First-principles data

caesium nickel fluoride in R3m, Sb-on-Ni substitution (site 1 of 2), 1-in-6 replacement
functional: DFT (r2SCAN)
remark: doubtful: the moment doesn't fit the electron count, so bands are partly filled on this k-mesh
computed widest gap near the Fermi level: 1.590 eV
computed gap between filled and empty levels: 0.000 eV

MgCdHgTe3 (0 1 0) surface in Cm, 6.9-Å-thick slab
functional: DFT (PBEsol)
computed band gap: 1.54 eV

RbGeO6I in P312
functional: hybrid DFT (HSE06)
lattice constant a: 5.028 Å
lattice constant c: 6.464 Å
density: 4.471 g/cm³
mean distance to the nearest neighbour: 1.996 Å
shortest distance between two atoms: 1.879 Å

Rh8Pd in I4/mmm, neutral interstitial B atom, 27-atom simulation cell
functional: r²SCAN+D3(BJ)
density of states within about 0.4 eV of the Fermi level: 1.366 states/eV per atom

Mn2CoGe in P4/mmm
functional: DFT (PBEsol)
density of states within about 0.4 eV of the Fermi level: 0.915 states/eV per atom
spin polarisation near the Fermi level: -7.12 %
largest spin moment on one atom: 2.211 μB

TiCoNiGa in F-43m, (110) surface, 6.1 Å film
functional: MACE-MPA-0 (machine-learned potential)
surface energy: 1.73 J/m²

SrCaTe4 (1 0 0) surface in P4/nbm, 6.8-Å-thick slab
functional: sX-LDA
electron affinity: 4.12 eV

Ca2AuAg in Fm-3m, neutral Ag vacancy, 32-atom cell, from the pure elements
functional: MS0
remark: doubtful: it includes the strain energy of another functional's geometry
formation energy: 0.50 eV

Fe2Co3Pd3 in P-4m2
functional: PBEsol+DMFT
largest lasting moment of a d shell in the paramagnet: 2.812 μB
largest instantaneous moment of a d shell: 2.947 μB

Ge2Si5C5 in P3m1, Sn-on-Si substitution (site 3 of 5), 1-in-20 replacement
functional: r²SCAN+rVV10
substitution energy: 0.77 eV

CaZnAl in C2/m, Mg substituting for Zn, 1 in 12
functional: DFT (r2SCAN)
density of states within about 0.4 eV of the Fermi level: 0.439 states/eV per atom

Mg5CdLa8Ge2 in I4/mmm
functional: PET-OMAD-S (machine-learned potential)
volume: 28.4 Å³ per atom

Fe3Al2Si3 in P-1, Pd-on-Fe substitution (8-fold site), 1-in-12 replacement
functional: DFT (PBEsol)
net spin moment of the cell: 1.954 μB
largest spin moment on one atom: 0.424 μB

Sc2InSe (11-20) surface in R-3m, 3.6-Å-thick slab
functional: HISS
computed band gap: 0.00 eV

uranium nitride chloride (1 0 0) surface in P4/nmm, 3.8-Å-thick slab
functional: DFT (r2SCAN)
electron affinity: 3.61 eV

Ag3ZnIn8 (1 1 1) surface in Pm-3m, 11.3-Å-thick slab
functional: hybrid DFT (HSE06)
remark: doubtful
density of states within about 0.2 eV of the Fermi level: 0.391 states/eV per atom

Pd3Pb2Te2 in Pmmn, neutral B interstitial, 28-atom cell, from the pure elements
functional: r²SCAN+rVV10
remark: doubtful: it includes the strain energy of another functional's geometry
formation energy: 1.76 eV

Ba7Al4Ge9 in Fmm2, neutral Ba vacancy (13-fold site), 40-atom simulation cell
functional: optB88-vdW
density of states within about 0.4 eV of the Fermi level: 0.335 states/eV per atom

NaGdCoWO6 in P21
functional: DFT (PBEsol)
density of states within about 0.4 eV of the Fermi level: 0.348 states/eV per atom
spin polarisation near the Fermi level: -92.93 %
largest spin moment on one atom: 6.851 μB

iron diindium tetraselenide (1 0 1) surface in I-42m, 5.1-Å-thick slab
functional: DFT-LDA
density of states within about 0.2 eV of the Fermi level: 0.793 states/eV per atom
spin polarisation near the Fermi level: -99.99 %
largest spin moment on one atom: 3.359 μB

ZrSn4S10 in C2/m
functional: HISS
remark: doubtful
mean electron effective mass: 1.28 electron masses

CsRbAu2 (0 1 0) surface in Amm2, 12.3-Å-thick slab
functional: DFT (r2SCAN)
mean distance to the nearest neighbour: 3.159 Å
distance between the film's outermost nuclei: 9.940 Å
shortest distance between two atoms: 2.792 Å

ZrMnGe, (001) thin film, about 14 Å thick, orientation given in the ordered crystal's axes, with titanium in place of the outermost zirconium
functional: hybrid DFT (HSE06)
work function: 4.30 eV

Ta2VO6 in C2/m, neutral Ta vacancy, 36-atom simulation cell
functional: hybrid DFT (HSE06)
computed widest gap near the Fermi level: 2.580 eV
computed gap between filled and empty levels: 2.580 eV
net spin moment of the cell: 7 μB
largest spin moment on one atom: 1.602 μB